* Ta3VAsP3 in Pmm2, (103) surface: GGA-PBEsol specific surface energy 2.45 J/m2